Computed values

[DFT-r2SCAN] Ba3 Bi1 Na3 Sb2 (space group P-62m, #189): volume per atom = 36.0 A^3/atom
[DFT-PBEsol] Al1 Cu1 Ni2 (space group I-4m2, #119), gold dopant on a nickel site (site 1 of 2), 1 out of 16: ΔE_sub = 0.32 eV
[r2SCAN+rVV10] Hf3NbS8 (space group P-3m1), neutral S vacancy (site 2 of 4), 36-atom cell: density of states within about 0.4 eV of the Fermi energy = 0.192 states/eV per atom
[DFT (LDA)] Au1 Pd1 Sn2 Sr1 (space group P4/nmm, #129), (1 0 0) slab, 4.7 Å thin film (remark: doubtful: it includes the strain energy of another functional's geometry): specific surface energy = 0.99 J/m2
[DFT-HSE06] Al3 Sc3 Si2 Zn1 (space group P-62m, #189): density of states within about 0.2 eV of the Fermi energy = 0.364 states/eV per atom
[DFT-PBEsol] MnNi5Sb (space group P4/mmm), neutral Sb vacancy, 28-atom cell, from the pure elements: formation energy = 3.48 eV
[HSE06@PBE] tin dioxide (space group P-3m1, #164), 2D sheet, 1L: VBM depth below vacuum = 9.66 eV [lab value: SnO2 (P42/mnm): ionisation energy 7.9 eV]
[r2SCAN+rVV10] Cu1 Mg4 Y1 (space group Cmmm, #65), aluminum dopant on a magnesium site (site 6 of 6), 1 out of 32 (remark: doubtful: it includes the strain energy of another functional's geometry): ΔE_sub = -0.12 eV
[DFT-r2SCAN] RhCu2Al3 (space group P4/mmm), (101) surface, 11.4 Å film: density of states within about 0.2 eV of the Fermi energy = 0.296 states/eV per atom
[DFT-HSE06] ordered Sn0.5Ge0.5 (space group P63mc, #186), (10-10) slab, 11.2 Å thick hydrogen-passivated film: computed minimum vertical band gap = 0.935 eV
[DFT-r2SCAN] Ni2 Si1 Sr1 (space group Pmmn, #59): formation enthalpy = -0.51 eV/atom
[DFT-HSE06] Rh5 V3 (space group Amm2, #38), neutral rhodium vacancy (site 2 of 3), 32-atom supercell, Rh-rich conditions (remark: doubtful: it includes the strain energy of another functional's geometry): formation energy = 0.02 eV
[DFT-r2SCAN] Cu2Al4AsPSe4 (space group C222): hole effective mass (harmonic mean over directions) = 0.502 m₀, VRH shear modulus G = 35.75 GPa, Hill-averaged Young's modulus = 92.75 GPa, mixing energy relative to CuAl2AsSe2 and CuAl2PSe2 in the I-4m2 structure = 0.441 meV per atom, ν (Hill average) = 0.297, polycrystalline longitudinal elastic wave velocity vl = 5.426 km s⁻¹
[MACE-MPA-0 (machine-learned potential)] Ba3 O12 Ta4 (space group Im-3m, #229): VRH shear modulus G = 95.83 GPa, Hill-averaged Young's modulus = 242.9 GPa, C11 = 329.8 GPa, C12 = 95.88 GPa, C44 = 83.85 GPa, ν (Hill average) = 0.267
[DFT-PBEsol] rubidium ozonide (space group P21/c, #14): formation enthalpy = -0.63 eV/atom
[DFT-PBEsol] Mg2CdZn5O8 (space group R3m): computed largest spacing between adjacent energy levels near the Fermi level = 0.339 eV, computed energy gap between occupied and unoccupied states = 0.339 eV
[DFT-HSE06] As8 Cd1 Hg1 Zn2 (space group C222, #21) (remark: doubtful: it includes the strain energy of another functional's geometry): formation enthalpy = -0.12 eV/atom
[DFT-PBEsol] Cs1 N4 Rb1 V2 (space group F-43m, #216): VRH shear modulus G = 40.66 GPa, Hill-averaged Young's modulus = 108.8 GPa, maximum zone-centre vibrational frequency of the computational cell = 1056 cm-1, ν (Hill average) = 0.338, polycrystalline longitudinal elastic wave velocity vl = 6.110 km s⁻¹, polycrystalline transverse sound velocity = 3.022 km s⁻¹
[DFT-PBEsol] C3 Hf1 Si2 (space group Imm2, #44), (1 0 0) slab, 8.0 Å thin film: VBM depth below vacuum = 4.42 eV
[r2SCAN+rVV10] Mg2 Sr1 Zn2 (space group I4/mmm, #139), (1 0 0) slab, 6.6 Å thin film: density of states within about 0.2 eV of the Fermi energy = 0.611 states/eV per atom
[DFT-PBEsol] Al1 Nb3 Ru4 (space group P4/mmm, #123), neutral aluminum on the niobium site (14-fold site), vs. pure elements, 32 atoms/cell: formation energy = -1.69 eV
[DFT-r2SCAN] LaZrAs (space group P4/nmm): lattice parameter along the a axis = 4.239 Å, unit-cell edge length c = 8.316 Å, crystallographic density Dx = 6.781 g cm⁻³, mean NN distance = 2.985 Å, minimum interatomic distance = 2.900 Å
[r2SCAN+rVV10] O4 Rh1 Ta1 (space group P2/c, #13), (0 0 1) slab, 7.7 Å thin film: VBM depth below vacuum = 6.00 eV
[DFT-PBEsol] Co1 H6 Rb3 (space group Fm-3m, #225), neutral cobalt vacancy, 40-site supercell: avg. 1NN radial relaxation around the defect (+ outward, − inward) = -0.452 Å, maximum change in position of a host atom = 1.691 Å